DFT results

According to r2SCAN, tetragonal In4IrMg (I4/mcm) has a ⟨ε_2^inter⟩ (800–2500 nm) of 36.